First-principles data

Q: What does DFT-r2SCAN give for HfTi2VN4 (Cm)?
A: The formation energy from the elements is -1.7 eV per atom.

Task: estimate the SevenNet-0 (machine-learned potential) result for Ti2Co3Zn (P-3m1).
Answer: formation energy from the elements -0.4 eV per atom

Task: estimate the PET-OMAD-S (machine-learned potential) result for GeNbRu (P-6m2).
Answer: formation energy from the elements -0.4 eV per atom

Q: What does DFT (LDA) give for As2CuZr2 (P6_3/mmc)?
A: The formation energy from the elements is -0.9 eV per atom.